Computed values

crystal	system	theory	remark	log10 of the bimolecular rate constant in cm³/(molecule·s) at 100 °C (high-pressure limit)	log10 of the bimolecular rate constant in cm³/(molecule·s) at 200 °C (high-pressure limit)	log10 of the bimolecular rate constant in cm³/(molecule·s) at 300 °C (high-pressure limit)	log10 of the bimolecular rate constant in cm³/(molecule·s) at 400 °C (high-pressure limit)
gas-phase oxidative addition Ir(acac)(cod) + H2O → IrH(acac)(cod)(OH)	acac: acetylacetonate, cod: 1,5-cyclooctadiene	transition-state theory with Eckart tunneling on PBE0-D3(BJ)//ωB97X-D3(BJ)	the same calculation in ωB97M-V missed its lab check on rates; may be far slower at low pressure	-32.6	-28.6	-25.9	-24.0
the gas-phase addition RuO4 + H2 → RuO2(OH)2	-	transition-state theory with Eckart tunneling on ωB97M-V//ωB97X-D3(BJ)	not checked against measurements; may be far slower at low pressure	-19.4	-17.8	-16.7	-15.9
the gas-phase silylation TiCl4 + Si2H6 → Ti(SiH3)Cl3 + SiH3Cl	-	transition-state theory with Eckart tunneling on PBE0-D3(BJ)//ωB97X-D3(BJ)	not checked against measurements	-36.6	-31.8	-28.6	-26.4
gas-phase ligand exchange SiH3N(CH3)2 + SiH3N(CH3)2 → SiH2(N(CH3)2)2 + SiH4	-	transition-state theory with Eckart tunneling on r2SCAN-D4//ωB97X-D3(BJ)	not checked against measurements	-25.6	-23.7	-22.4	-21.5
the gas-phase ligand exchange MoCl4 + SiH2Cl2 → MoHCl3 + SiHCl3	-	transition-state theory with Eckart tunneling on CCSD(T)//ωB97X-D3(BJ) (ωB97X-V for some structures)	not checked against measurements; its basis overbinds saddles with such heavy atoms, so the barrier is probably too low	-27.4	-24.7	-23.0	-21.7
the gas-phase abstraction AlCl3 + CH3 → AlCl2 + CH3Cl	-	transition-state theory with Eckart tunneling on PBE0-D3(BJ)//ωB97X-D3(BJ)	-	-26.9	-23.9	-21.9	-20.5
gas-phase protolysis Ir(acac)(CO)2 + HCl → IrCl(CO)2 + Hacac	Hacac: acetylacetone (enol), acac: acetylacetonate	transition-state theory with Eckart tunneling on PBE0-D3(BJ)//ωB97X-D3(BJ)	the same calculation in ωB97M-V missed its lab check on rates	-22.4	-20.5	-19.1	-18.2
gas-phase formation of TiClI₃ and SiH₂ClI from TiI₄ and SiH₂Cl₂ via ligand exchange	-	transition-state theory with Eckart tunneling on CCSD(T)//ωB97X-D3(BJ)	not checked against measurements; its basis overbinds saddles with such heavy atoms, so the barrier is probably too low	-29.9	-26.7	-24.5	-22.9
SiH(CH₃)₃ + SiHCl → CH₃Si(CH₃)₂SiH₂Cl (insertion, gas phase)	-	transition-state theory with Eckart tunneling on CCSD(T)//ωB97X-D3(BJ)	the same calculation in ωB97M-V missed its lab check on rates; overstated, as the saddle lies below the reactants; may be far slower at low pressure	-13.5	-13.7	-13.7	-13.8
gas-phase formation of MoH(O)₂Br and AlH₂Br from MoO₂Br₂ and AlH₃ via ligand exchange	-	transition-state theory with Eckart tunneling on ωB97M-V//ωB97X-D3(BJ)	not checked against measurements; in ωB97M-V at 300 °C it's limited by collisions, so only an upper bound; overstated, as the saddle lies below the reactants	-9.4	-9.3	-9.3	-9.3
gas-phase ligand exchange Rh(acac)(cod) + Si2H6 → RhH(cod) + CH3C(O)CHC(CH3)OSiH2SiH3	acac: acetylacetonate, cod: 1,5-cyclooctadiene	transition-state theory with Eckart tunneling on PW6B95-D3(BJ)//ωB97X-D3(BJ)	not checked against measurements	-27.4	-23.4	-21.7	-20.6
gas-phase reaction MoCl5 + Si(NH2)(OSiH3)3 → Mo(NHSi(OSiH3)3)Cl4 + HCl	second reactant: a molecular model of an amino group on oxide; surface modeled: silicon oxynitride	transition-state theory with Eckart tunneling on ωB97M-V//ωB97X-D3(BJ)	not checked against measurements	-18.5	-18.2	-18.0	-17.8
MoO₂Cl₂ + SiF₂ → MoO₂(SiClF₂)Cl (insertion, gas phase)	-	transition-state theory with Eckart tunneling on ωB97M-V//ωB97X-D3(BJ)	this method missed its lab check on rates; a lower saddle may exist; may be far slower at low pressure	-15.8	-15.6	-15.4	-15.2
gas-phase formation of WH(O)F₃ and AlH₂F from WOF₄ and AlH₃ via ligand exchange	-	transition-state theory with Eckart tunneling on CCSD(T)//ωB97X-D3(BJ)	not checked against measurements; in ωB97M-V at 300 °C it's limited by collisions, so only an upper bound; overstated, as the saddle lies below the reactants; its basis overbinds saddles with such heavy atoms, so the barrier is probably too low	-9.4	-9.3	-9.3	-9.2
gas-phase reaction SiCl(CH3)3 + cyclo[NHSiH2NHSiH2] → Si(CH3)3(cyclo[NSiH2NHSiH2]) + HCl	second reactant: a molecular model of a silazane ring of two Si; surface modeled: silicon nitride	transition-state theory with Eckart tunneling on PBE0-D3(BJ)//ωB97X-D3(BJ)	not checked against measurements; a structure keeps a stray imaginary mode	-30.2	-27.1	-25.0	-23.6
reaction MoCl₅(g) + SiHCl₃(g) → Mo(SiCl₃)Cl₄(g) + HCl(g)	-	transition-state theory with Eckart tunneling on PBE0-D3(BJ)//ωB97X-D3(BJ)	not checked against measurements	-28.8	-26.0	-24.2	-22.9
gas-phase oxidative addition Ru(C2H5)Cp(CO) + NH3 → RuH(C2H5)(NH2)Cp(CO)	-	transition-state theory with Eckart tunneling on PW6B95-D3(BJ)//ωB97X-D3(BJ)	the same calculation in ωB97M-V missed its lab check on rates; may be far slower at low pressure	-28.9	-25.6	-23.5	-21.9
gas-phase H₂ activation by PtCl₂(CO)₂ through oxidative addition to yield PtH₂Cl₂(CO)₂	-	transition-state theory with Eckart tunneling on PBE0-D3(BJ)//ωB97X-D3(BJ)	the same calculation in ωB97M-V missed its lab check on rates; may be far slower at low pressure	-30.6	-26.6	-23.9	-22.1
the gas-phase reaction HfCp2Cl2 + HOSiH2OSiH2OH → Hf(OSiH2OSiH2OH)CpCl2 + CpH	second reactant: a molecular model of a pair of neighbouring silanols; surface modeled: silica	transition-state theory with Eckart tunneling on PBE0-D3(BJ)//ωB97X-D3(BJ)	not checked against measurements; a proton relay through the neighboring OH wasn't searched, and can be far lower	-21.7	-20.7	-20.1	-19.6
the gas-phase oxidative addition MoCp(CO)(NO) + CH3OH → MoH(CH3O)Cp(CO)(NO)	-	transition-state theory with Eckart tunneling on r2SCAN-D4//ωB97X-D3(BJ) (ωB97X-V for some structures)	the same calculation in ωB97M-V missed its lab check on rates; may be far slower at low pressure	-10.7	-11.5	-12.1	-12.4
gas-phase reaction SiCl(CH3)3 + Si(NH2)4 → Si(CH3)3(NH2) + SiCl(NH2)3	second reactant: a molecular model of an amino group; surface modeled: silicon nitride	transition-state theory with Eckart tunneling on PW6B95-D3(BJ)//ωB97X-D3(BJ)	not checked against measurements	-25.7	-23.6	-22.2	-21.2
the gas-phase oxidative addition RhCl3 + SiH4 → RhH(SiH3)Cl3	-	transition-state theory with Eckart tunneling on CCSD(T)//ωB97X-D3(BJ)	the same calculation in ωB97M-V missed its lab check on rates; a ground state's spin is unsure; overstated, as the saddle lies below the reactants; may be far slower at low pressure; its basis overbinds saddles with such heavy atoms, so the barrier is probably too low	-9.4	-9.3	-9.4	-9.6
gas-phase ligand exchange Ir(acac)(CO)2 + Al(C2H5)3 → Ir(C2H5)(CO)2 + Al(C2H5)2(acac)	acac: acetylacetonate	transition-state theory with Eckart tunneling on PW6B95-D3(BJ)//ωB97X-D3(BJ)	not checked against measurements; overstated, as the saddle lies below the reactants	-15.5	-15.8	-15.9	-15.9
gas-phase ligand exchange MoH2Cp2 + SiH2I2 → MoHCp2I + SiH3I	-	transition-state theory with Eckart tunneling on PBE0-D3(BJ)//ωB97X-D3(BJ)	not checked against measurements; part of the path wasn't followed, so the barrier may be higher	-26.8	-24.4	-22.7	-21.6